When AgSb3S6 in C2/m is calculated with HISS (remark: without LO-TO splitting), the top optical phonon is 358 cm-1. When kesterite ZnAg2SiS4 (-0.8% uniaxial deformation along [110]) is calculated with HSE (remark: without LO-TO splitting), the top optical phonon is 504 cm-1. When CdHgSSe in P3m1 is calculated with r²SCAN (remark: without LO-TO splitting), the top optical phonon is 282 cm-1. We ran GGA-PBEsol on Ba2AuCu in Amm2 (remark: without LO-TO splitting) and found that its top optical phonon is 123 cm-1. When SnNaKF6 in P312 is calculated with SevenNet-0 (machine-learned potential) (remark: without LO-TO splitting), the top optical phonon is 510 cm-1. When CsCl-type AlIr is calculated with r²SCAN (remark: without LO-TO splitting), the top optical phonon is 294 cm-1. When Pb2Mn in I4/mcm is calculated with r²SCAN (remark: without LO-TO splitting), the top optical phonon is 159 cm-1. When In3AlP4 in P-43m is calculated with r²SCAN (remark: without LO-TO splitting), the top optical phonon is 394 cm-1. We ran GGA-PBEsol on CoAuSe2 in P63/mmc (remark: without LO-TO splitting) and found that its top optical phonon is 318 cm-1. We ran DFT-LDA on Zr2GeAsTe2 in P-4m2 (remark: without LO-TO splitting) and found that its top optical phonon is 244 cm-1. When CdRuNiPb in F-43m is calculated with SevenNet-0 (machine-learned potential) (remark: without LO-TO splitting), the top optical phonon is 135 cm-1. When Hf2PtPd in Cmmm is calculated with GGA-PBEsol (remark: doubtful: it relaxed to a cell whose proportions differ from the given one's by over 8%; without LO-TO splitting), the top optical phonon is 152 cm-1. We ran GGA-PBEsol on Zn4AgAu2 in R-3m (remark: without LO-TO splitting) and found that its top optical phonon is 195 cm-1. We ran GGA-PBEsol on AgZnScSe3 in Cm (remark: without LO-TO splitting) and found that its top optical phonon is 293 cm-1. When RbNaIn2Si2 in P4mm is calculated with PET-MAD-S 1.6 (machine-learned potential) (remark: without LO-TO splitting), the top optical phonon is 260 cm-1. We ran MACE-MPA-0 (machine-learned potential) on HfSi2GeS8 in Cmm2 (remark: without LO-TO splitting) and found that its top optical phonon is 359 cm-1. We ran HSE on Ga2ZnRh2Mg in P-3m1 (remark: without LO-TO splitting) and found that its top optical phonon is 321 cm-1. We ran r²SCAN on CdHg5Se2Te4 in Cm (at 2 GPa) (remark: without LO-TO splitting) and found that its top optical phonon is 174 cm-1. We ran rVV10 on Sn2TiSe6 in P-31m (remark: without LO-TO splitting) and found that its top optical phonon is 233 cm-1. When Al4AgMg in C2/m (ε_biax = +0.8% in the (001) plane) is calculated with GGA-PBEsol (remark: without LO-TO splitting), the top optical phonon is 308 cm-1. When Mg2NaCsAs2 in P4mm is calculated with DFT-LDA (remark: without LO-TO splitting), the top optical phonon is 303 cm-1. When AgSeF6 in Fm-3m is calculated with DFT-LDA (remark: without LO-TO splitting), the top optical phonon is 498 cm-1. When Sn4AsSbBr2 in P2/m (in the Pb4AsSbBr2 lattice) is calculated with GGA-PBEsol (remark: without LO-TO splitting), the top optical phonon is 135 cm-1. We ran HSE on PbSn4 in I4/m (remark: without LO-TO splitting) and found that its top optical phonon is 90 cm-1. We ran DFT-LDA on AlCu2Mn Heusler alloy (remark: without LO-TO splitting) and found that its top optical phonon is 301 cm-1. When PtCu2Ag in Ama2 is calculated with GGA-PBEsol (remark: without LO-TO splitting), the top optical phonon is 229 cm-1. We ran GGA-PBEsol on Ga6InP4Sb3 in Cm (in the InGa6As4Sb3 lattice) (remark: without LO-TO splitting) and found that its top optical phonon is 321 cm-1. When WTi3O8 in Immm is calculated with SevenNet-l3i5 (machine-learned potential) (remark: without LO-TO splitting), the top optical phonon is 679 cm-1. When Ag3Rb2FrAs2 in R-3m (in the FrRb2Ag3P2 lattice) is calculated with r²SCAN (remark: without LO-TO splitting), the top optical phonon is 239 cm-1. We ran PBEsol0+SOC on SrBaS2O8 in R-3 (pressurized to 5 GPa) (remark: without LO-TO splitting) and found that its top optical phonon is 1226 cm-1. We ran r²SCAN on Nb3CrMo4 in P4/mmm (remark: without LO-TO splitting) and found that its top optical phonon is 309 cm-1. We ran PET-OMat-S (machine-learned potential) on Pb4SSe2Te in R3m (ε_biax = +1.5% in the (11-20) plane) (remark: without LO-TO splitting) and found that its top optical phonon is 191 cm-1.